First-principles data

| Compound | Functional | Remark | Result |
|---|---|---|---|
| Fm-3m CaF2(110) on P42/mnm SnO2(100), fit 3 | r2SCAN+rVV10 | - | work of separation 0.797 J/m²; shortest distance across 1.99 Å; interface dipole -1.82 eV |
| Fm-3m NaCl(110) on I41/a SrAu2O4(110) | r2SCAN+rVV10 | - | work of separation 0.780 J/m²; shortest distance across 2.16 Å; interface dipole -0.225 eV |
| cubic KBr(100)/rock-salt TmN(100) interface | r2SCAN+rVV10 | - | work of separation 0.326 J/m²; shortest distance across 3.27 Å; interface dipole -0.899 eV |
| cubic ZnS(110)/orthorhombic Sc2Se3(001) interface | r2SCAN+rVV10 | - | work of separation 1.07 J/m²; shortest distance across 2.44 Å; interface dipole 0.392 eV |
| cubic SrCl2(111)/hexagonal BaAgSb(0001) interface | r2SCAN+rVV10 | - | work of separation 0.381 J/m²; shortest distance across 3.17 Å; interface dipole 1.47 eV |
| Fm-3m Cu(100) on Cmc21 MoP2(010) | r2SCAN+rVV10 | - | work of separation 2.26 J/m²; shortest distance across 2.23 Å; contact potential -0.312 eV |
| P63/mmc Sc2O2S(0001) on 4H SiC(0001)A | r2SCAN+rVV10 | - | work of separation 3.94 J/m²; shortest distance across 1.71 Å; interface dipole 0.0354 eV |
| hexagonal PtSb(10-10)/perovskite KMgH3(100) interface | r2SCAN+rVV10 | this method failed a lab check: work of separation | work of separation 0.550 J/m² |
| β-Ta2N(10-10)/monoclinic ZrSe3(001) interface | r2SCAN+rVV10 | this method failed a lab check: work of separation | work of separation 2.11 J/m² |
| Pnma GdAlO3(100) on F-43m BeSe(110) | r2SCAN+rVV10 | - | work of separation 1.83 J/m²; shortest distance across 1.59 Å; interface dipole -1.69 eV |
| cubic SrF2(110)/delafossite CuCrO2(01-12) interface | r2SCAN+rVV10 | - | work of separation 0.706 J/m²; shortest distance across 2.07 Å; interface dipole -1.30 eV |
| P43212 ZnP2(001) on Pnna GeAsSe(001) | r2SCAN+rVV10 | - | work of separation 0.355 J/m²; shortest distance across 3.17 Å; interface dipole 0.0419 eV |
| trigonal ZrS2(0001)/rhombohedral ScCl3(0001) interface | r2SCAN+rVV10 | - | work of separation 0.235 J/m²; shortest distance across 3.59 Å; interface dipole 0.0926 eV |
| F-43m CdSe(110) on P4/nmm LaCuOSe(100) | r2SCAN+rVV10 | - | work of separation 0.542 J/m²; shortest distance across 2.69 Å; interface dipole 0.783 eV |
| bcc W(110)/chalcopyrite CuAlTe2(001) interface, fit 2 | r2SCAN+rVV10 | this method failed a lab check: work of separation | work of separation 2.47 J/m² |
| Ag(111)/Ta-terminated ε-Fe2N-type Ta2N(10−11) interface | r2SCAN+rVV10 | - | work of separation 3.01 J/m²; work of adhesion (at most twice the metal's surface energy) 2.48 J/m²; contact angle 0 degrees; spacing 1.84 Å |
| cubic CdS(110)/orthorhombic PtGeSe(010) interface, fit 2 | r2SCAN+rVV10 | - | work of separation 0.332 J/m²; shortest distance across 2.27 Å; interface dipole -0.343 eV |
| hexagonal BeO(10-10)/orthorhombic TcP3(100) interface | r2SCAN+rVV10 | - | work of separation 0.616 J/m²; shortest distance across 1.85 Å; interface dipole -0.930 eV |
| Hf(0001)/HfO2(210) (polar orthorhombic hafnia type) interface | r2SCAN+rVV10 | this method failed a lab check: a work of adhesion's change between two substrates | work of separation 2.08 J/m²; work of adhesion (at most twice the metal's surface energy) 2.08 J/m²; contact angle 92.2 degrees |
| cubic BaO(100)/orthorhombic PtO2(110) interface | r2SCAN+rVV10 | - | work of separation 1.52 J/m²; shortest distance across 1.99 Å; interface dipole -4.10 eV |
| P42/mnm TiO2(101) on P63/mmc BaNiO3(10-10) | r2SCAN+rVV10 | - | work of separation 0.777 J/m²; shortest distance across 2.19 Å |
| P-6m2 GaSe(0001) on Cmcm BaPdS2(110) | r2SCAN+rVV10 | - | work of separation 0.285 J/m²; shortest distance across 3.43 Å; interface dipole 0.299 eV |
| rhombohedral LaAlO3(01-12)/antiperovskite Sr3BiN(100) interface, fit 3 | r2SCAN+rVV10 | - | work of separation 2.43 J/m²; shortest distance across 2.09 Å |
| fluorite CaF2(111)/fergusonite PrNbO4(22-1) interface | r2SCAN+rVV10 | - | work of separation 1.71 J/m²; shortest distance across 2.35 Å; interface dipole -0.696 eV |
| trigonal Ag2F(10-10)/hexagonal InN(11-20) interface | r2SCAN+rVV10 | this method failed a lab check: work of separation | work of separation 1.74 J/m² |
| TiSi2(010) [Cmcm]/rhombohedral B(10-11) interface | r2SCAN+rVV10 | this method failed a lab check: work of separation | work of separation 3.57 J/m² |
| orthorhombic CaZrO3(100)/tetragonal SnO2(100) interface, fit 2 | r2SCAN+rVV10 | - | work of separation 2.10 J/m²; shortest distance across 2.00 Å; interface dipole -1.79 eV |
| Fm-3m Ag(111) on P42/n Nb3Si(100), fit 4 | r2SCAN+rVV10 | - | work of separation 2.46 J/m²; shortest distance across 2.53 Å; contact potential 0.873 eV |
| orthorhombic Sr3Sn2O7(100)/tetragonal BaTiO3(100) interface | r2SCAN+rVV10 | - | work of separation 3.00 J/m²; shortest distance across 1.93 Å; interface dipole -2.68 eV |
| monoclinic BaBiO3(10-1)/tetragonal Ba2CaWO6(112) interface | r2SCAN+rVV10 | - | work of separation 2.22 J/m²; shortest distance across 1.94 Å; interface dipole 0.329 eV |
| monoclinic BiVO4(010)/monoclinic HfZrO4(001) [ferroelectric hafnia (100)] interface | r2SCAN+rVV10 | - | work of separation 2.33 J/m²; shortest distance across 2.23 Å; interface dipole -0.152 eV |
| rutile RuO2(100)/hcp Er(0001) interface | r2SCAN+rVV10 | - | work of separation 7.94 J/m²; shortest distance across 2.05 Å; contact potential 2.41 eV |